{"formula": "Ga2Ti2O7 (010)", "sg": "P21/c", "case": "14.7 Å thick layer", "xc": "GAM", "ionisation energy [eV]": 7.20}